Simulation summary

With DFT-r2SCAN, we obtain for Co2 Pd2 W1 in C2/m a calculated density of 12.62 g/cc, an energy relative to competing phases of 170 meV atom⁻¹, a cohesive energy per atom of 5.00 eV/atom and a DOS at EF of 0.47 per eV per atom.
With r2SCAN+U, we obtain for F1 Mn1 O1 in I-42d a ΔEf of -2.39 eV/atom.
With DFT-r2SCAN, we obtain for Ba1 Ga2 Ni2 in Cmcm a magnetic moment of 0.00 Bohr magnetons per atom.
Calculations on cubic barium fluoride in Fm-3m with r2SCAN+U ΔSCF estimate, scaled to measurement yield an estimated E_abs (Eu²⁺, lowest 4f→5d) of 3.12 eV.